First-principles data

Formula  Symmetry  System  Theory  Mean atomic volume [Å³ per atom]
In2CaSb  P4/mmm, #123  -  r²SCAN  27.1
BaGe3Te4  Pm, #6  ε_biax = +1.5% in the (100) plane  PET-OMat-S (machine-learned potential)  33.2